DFT results

Formula  System  Functional  Remark  Core-level Ge 3d5/2 binding energy (from the vacuum level of the adsorbate-free surface, calibrated to one measured line) [eV]  Core-level Ge 3d5/2 binding-energy shift (relative to the substrate's own line) [eV]
H/Ge(100)-(2×1) (1 ML, one H per dimer atom)  surface Ge atom (bonded to 3 Ge, and to Ru of the adsorbate; 1.2 Å below the adsorbate-free surface's top heavy atom; one of 2 alike) beside reacted RuO4 (split into GeHO3Ru (with GeH from the slab, on Ge) and O (on Ge)), coverage 0.78 per nm²  HSE06 ΔSCF on r²SCAN+rVV10 geometries  its lab check passed, but had no case like this; a 3p hole stands in for the 3d one; other products may be lower  33.75  0.04